Formula & Symmetry & Functional & Remark & Formation energy per atom [eV atom⁻¹] \\
\hline
Mn$_{2}$ZnAl & P4/mmm & DFT-LDA & doubtful: it includes the strain energy of another functional's geometry & -0.09 \\
Hf$_{2}$TiSnO$_{8}$ & P2 & r2SCAN meta-GGA & doubtful: it includes the strain energy of another functional's geometry & -3.21 \\
HfTi$_{2}$GeO$_{8}$ & Pm & DFT (PBEsol) & - & -2.75 \\
ordered InSe$_{0.5}$S$_{0.5}$ & R3m & r2SCAN+D3(BJ) & doubtful: it includes the strain energy of another functional's geometry & -0.70 \\